| Crystal | Space group | Case | Functional | Electron affinity [eV] |
|---|---|---|---|---|
| (100)-oriented KIO2F2 surface | Pca21 | 8.3 Å film | DFT-PBEsol | 2.49 |